Simulation summary

glassy InGaZnO4, H atom (neighbours Ga at 1.57 Å (which has 4 O); nearest O at 2.39 and 2.56 Å) at interstitial H (charge -1; as H on metal; nearest metals Ga at 1.6 Å, In at 2.5 Å, In at 2.8 Å, In at 3.1 Å and Ga at 3.2 Å); DFT-r2SCAN (remark: such values missed their lab check, which had only other elements; a learned potential made the glass; usually not the lowest form at this charge); C_Q(²H) 0.071 MHz; electric-field-gradient (EFG) asymmetry η 0.02